According to hybrid DFT (HSE06), Ga_Mg–Li_Mg in MgO (charge -1, spin 1/2, about C2v symmetry, nucleus: Mg with 6 O at 2.05 to 2.11 Å, 4.23 Å from the atom with the most spin, mean of 2 alike) (remark: this charge is never the stable one; the isotropic part lacks core polarization) has a ²⁵Mg A-tensor eigenvalue closest to zero of -6.58 MHz, an intermediate-magnitude principal value of the ²⁵Mg hyperfine tensor of -6.58 MHz and a ²⁵Mg HFC principal component Aii (largest in magnitude) of -7.55 MHz.